rev-vdW-DF2 gives the band of the Si-N stretch of NH bonded to Hf and Si (mixed with the motion of the slab's own bonds; one mode per cell) at the reacting site after the step N-H* + HfCl4 → N-HfCl3* + HCl on α-cristobalite SiO2(101) slab bearing 4.9 NH2 per square nanometer of surface (cell area 1.6 nm²) (remark: such values missed their lab check in r2SCAN+rVV10; one of several forms of this termination; the product may have lower forms) a vibrational frequency in the harmonic approximation of 915 cm-1.